Calculated properties

Hf2RhAg3 (space group P4mm, no. 99) by r2SCAN-L -> DOS near E_F (about ±0.2 eV) 0.603 states/eV per atom
TiZr4Zn3 (space group P4/mmm, no. 123) by r2SCAN-L (remark: doubtful: it relaxed to a cell whose proportions differ from the given one's by over 8%) -> DOS near E_F (about ±0.2 eV) 0.843 states/eV per atom
NbCu (space group P4/mmm) by BEEF-vdW -> DOS near E_F (about ±0.2 eV) 0.894 states/eV per atom, average Fermi velocity 5.204 10⁵ m/s, VRH shear modulus G 50.41 GPa, VRH Young's modulus 136.5 GPa, C11 222.5 GPa, C12 124.5 GPa
PtCu (space group P4mm, no. 99) by HSE -> DOS near E_F (about ±0.2 eV) 0.402 states/eV per atom
Sr2ZnSi3 (space group Cm), on the lattice of Sr2ZnAl3 by LDA (remark: doubtful: a control may not isolate what it is meant to, or may not be quite as described) -> DOS near E_F (about ±0.2 eV) 0.455 states/eV per atom
TaNbC2 (space group I4_1/amd, no. 141) by r2SCAN+rVV10 -> DOS near E_F (about ±0.2 eV) 0.330 states/eV per atom
Ni8Sn (space group I4/mmm, no. 139), +3% biaxial strain in the (001) plane, other dimensions held by HSE (remark: doubtful: it relaxed to a cell whose proportions differ from the given one's by over 8%) -> DOS near E_F (about ±0.2 eV) 0.413 states/eV per atom, spin polarization around the Fermi energy -42.66 %, largest atomic spin magnetic moment 0.830 μB, total energy per atom referenced to zero strain 23.43 meV atom⁻¹, mean in-plane stress σ_∥ (positive = tensile) 9.096 GPa
MgSc3Ir2 (space group P4/mmm, no. 123) by OFR2 -> DOS near E_F (about ±0.2 eV) 0.427 states/eV per atom
RuCuAl2 (space group Cmmm, no. 65) by HSE -> DOS near E_F (about ±0.2 eV) 0.304 states/eV per atom
In2AlSb3 (space group Cm, no. 8) by rev-vdW-DF2 -> DOS near E_F (about ±0.2 eV) 0.423 states/eV per atom
Y3Ru2Ni (space group P4/mmm, no. 123), +2% biaxial strain in the (110) plane, other dimensions held by GGA-PBEsol -> DOS near E_F (about ±0.2 eV) 0.460 states/eV per atom, total energy per atom referenced to zero strain 11.36 meV atom⁻¹, mean in-plane stress σ_∥ (positive = tensile) 4.580 GPa
Zr2Co2Ag (space group Immm, no. 71) by AM05 -> DOS near E_F (about ±0.2 eV) 0.915 states/eV per atom, spin polarization around the Fermi energy -3.75 %, largest atomic spin magnetic moment 0.266 μB